splitting of surface-bound N$_2$H$_4$ into 2 surface-bound NH$_2$ fragments on the (0001) face of ruthenium already carrying 5.9 CH$_3$ per square nanometer, periodic surface cell of 1.02 square nanometres
functional: harmonic transition-state theory on rev-vdW-DF2
remark: this method missed its lab check on clean surfaces' barriers
decadic logarithm of the forward rate coefficient in s⁻¹ at 200 °C: 10.9
decadic logarithm of the forward rate coefficient in s⁻¹ at 300 °C: 11.3
decadic logarithm of the forward rate coefficient in s⁻¹ at 400 °C: 11.6
log10 of the backward rate constant in site⁻¹ s⁻¹ at 300 °C and unit coverages: -4.0

clean GaAs(111)A-(2×2) surface, reaction Zn(CH3)2(g) → ZnCH3* + CH3* (dissociative adsorption; ZnCH3 goes to the As atom and CH3 to the Ga atom) at two bonded surface atoms (bare Ga and bare As), 1.66 nm² simulation cell
functional: transition-state theory on rev-vdW-DF2//r2SCAN+rVV10
remark: r2SCAN+rVV10 missed its lab check on barriers; a lower path may exist
common logarithm of the barrier-crossing frequency per free site, in s⁻¹, from the gas at 1 Torr and 400 °C: 1.2
common logarithm of the barrier-crossing frequency per free site, in s⁻¹, from the gas at 1 Torr and 550 °C: 1.3
common logarithm of the barrier-crossing frequency per free site, in s⁻¹, from the gas at 1 Torr and 700 °C: 1.4
log10 of the rate constant in s⁻¹ from the adsorbed state at 400 °C: 10.0
log10 of the rate constant in s⁻¹ from the adsorbed state at 550 °C: 10.4
log10 of the rate constant in s⁻¹ from the adsorbed state at 700 °C: 10.7

GaP (F-43m), recoiling Ga atom, bonded to 4 P, 144-atom cell at 0 K, kicked about 3° off [110], 38° from pointing at a bonded neighbour, on a line that passes 0.2 Å from the Ga atom 3.9 Å ahead, one trajectory after a recoil of 14.3 eV
functional: HSE06 on r2SCAN geometries
remark: not checked against measurements
max. PE over trajectory frames (perfect lattice taken as zero): 10.72 eV

the reaction SiH3N(CH3)2* → N(CH3)2* + SiH3* on Si-terminated NbSi2(10-12) precovered with 16.3 F per nm², 1.53 nm² cell
functional: harmonic transition-state theory on RPBE//rev-vdW-DF2
remark: the layer has a lower arrangement that the search missed; a structure isn't fully relaxed; the surface itself rearranges; the layer rearranges into a higher form than its reference, and a lower one may exist; may include a further rebuilding of the surface; the barrier may be too low, as DFT didn't follow the whole path; may be too fast, as any rise to the separated fragments isn't counted
log10 of the probability of reaction per impinging gas molecule at 300 °C, provided the layer does not block it: -28.2

the gas-phase reaction Rh(Me-amd)3 → Rh(Me-amd)2 + Me-amd, Me-amd: N,N'-dimethylacetamidinato
functional: a collision-limit estimate on ωB97M(2)//PBE0-D3(BJ)
remark: not checked against measurements
maximum possible log10 k∞ at 300 °C, k∞ in s⁻¹: -2.9
maximum possible log10 k∞ at 400 °C, k∞ in s⁻¹: 0.6

a-In–Ga–Zn–O with cation ratio In:Ga:Zn = 2:1:1, O atom (bonded to 1 Ga and 2 Zn; to 2 Ga and 2 Zn without the defect; 2.74 Å from the defect) at an O vacancy holding one H (charge -1; as H on metal; the missing O was bonded to 1 In, 2 Ga and 1 Zn; nearest metals Ga at 1.6 Å, Ga at 1.6 Å, Zn at 2.1 Å, In at 2.1 Å and In at 3.7 Å)
functional: LAK on r2SCAN geometries
remark: such values missed their lab check; a learned potential made the glass; it may ionize in a larger cell; metals trap two of the electrons, and in HSE06 such forms are almost never as stable as charge +1
¹⁷O quadrupolar coupling constant C_Q: -3.89 MHz

AlN, Ti–Zn complex ($\mathrm{Ti_{Al}}$–$\mathrm{Zn_{Al}}$), charge -1, spin 1/2, about Cs symmetry, nucleus: Zn with 4 N at 2.00 to 2.05 Å, part of the defect, 2.95 Å from the atom with the most spin
functional: PBEsol on HSE06 geometries
⁶⁷Zn electric quadrupole coupling e²qQ/h: 10.4 MHz
N↑ − N↓ in the atom's Voronoi cell: 0.005 electrons

SiO2 on 4H-SiC(1-100), Si atom (bonded to 2 O at 1.63 to 1.69 Å and 1 C at 2.15 Å; 2.6 Å from the defect's centre; 1.5 Å into the amorphous SiO2 from the interface) at interstitial C (charge 0; 0.9 Å into the 4H-SiC from the interface) in a stack
functional: HSE06
remark: one small model of the interface; includes a wider rearrangement of the stack; atoms move off their sites
ground-state intrinsic atomic orbital (IAO) charge on the silicon atom: 0.84 e

formation of CoH$_3$(PF$_3$)$_3$ from CoH(PF$_3$)$_3$ and H$_2$ by gas-phase oxidative addition
functional: PW6B95-D3(BJ)//ωB97X-D3(BJ)
remark: the same calculation in ωB97M-V missed its lab check on activation energies
H(TS) − ΣH(isolated starting reactants) at 298 K for step 2 of 2 on the singlet path: -57.4 kJ/mol

baddeleyite (ZrO$_2$), S dopant on an O site ($\mathrm{S_{O}}$), charge +3, spin 1/2, on the O site with 3 Zr at a mean 2.09 Å, about C1 symmetry, nucleus: Zr with 7 O at 2.02 to 2.38 Å, 3.46 Å from the atom with the most spin
functional: r2SCAN on HSE06 geometries
remark: this charge is never the stable one; the isotropic part is numerically unsure by about 3 MHz; the isotropic part lacks core polarization; in a test radical the isotropic part was over 25% off the all-electron value
⁹¹Zr Fermi contact term A$_{iso}$: -5.74 MHz

wet-chemical scission of the organosilicate low-k model compound Si(OSiH$_3$)(CH$_3$)$_2$–OSiH$_3$ at its Si–O bond by HF$_2$⁻ plus NH$_4$⁺ in aqueous medium, extra explicit H2O: 3, etchant: 1 mol/L, preassociated, mechanism: associative
functional: ωB97M-V/C-PCM//B3LYP-D4
remark: this method missed its lab check
maximum Gibbs energy rise from the reactants or any minimum to a later transition state at 25 °C: 87.2 kJ/mol
common logarithm of the transition-state theory (TST) rate per bond per second with 1 molar pre-associated etchant at 25 °C: -2.5

transition state of the gas-phase silylation YCp3 + SiH4 → Y(SiH3)Cp2 + CpH, singlet pathway
functional: ωB97X-D3(BJ)
abs(ν$_{imag}$): 541 cm^-1
Y···H separation in the additional bonding contact between the reactants: 2.18 Å
Mayer bond order of the additional Y–H bond between the two reactants: 0.14
sum of Hirshfeld charges on the atoms of the first reactant: 0.18 e